First-principles data

Crystal, Space group, System, Method, Energy relative to the unstrained structure [meV per atom], Mean in-plane normal stress in the tension-positive convention [GPa]
CsKY2Cd2N4, I-42m, -0.8% biaxial strain in the (001) plane, PBEsol, 1.514, -1.259